Calculated properties

Compound	Symmetry	System	Functional	Minimum interatomic distance r_min for Sn-Sn pairs [angstrom]	Minimum Sn–Ir nearest-neighbor distance [angstrom]	Minimum interatomic distance r_min for Ir-Ir pairs [angstrom]
cubic Ir	Fm-3m, cubic	randomly distributed substitutional Sn on Ir sites, N_defects/N_sites = 2.9/100	GGA-PBEsol	2.91	2.68	2.64